Formula	Space group	Case	Functional	Remark	Result
Sc<sub>5</sub>SiTe<sub>5</sub>	C2/m, no. 12	-	r²SCAN	-	energy of formation -1.32 eV/atom
GeBi<sub>4</sub>STe<sub>6</sub>	P-3m1, no. 164	Sn incorporated on the Bi sublattice (SnBi) (next to 6 Te), 1 in every 12 substituted	vdW-DF3-opt1	doubtful: it includes the strain energy of another functional's geometry	substitution energy 0.12 eV
SnGe5	P21/m	(010) surface, 6.2 Å film, hydrogen-capped	r²SCAN	-	ionization energy 4.71 eV
sodium lead iridium hydride NaPbIrH<sub>6</sub>	F-43m, no. 216	Pt incorporated on the Ir sublattice (PtIr), 1 in every 4 substituted	HSE	-	calculated widest gap near the Fermi level 2.488 eV; calculated gap between filled and empty levels 0.000 eV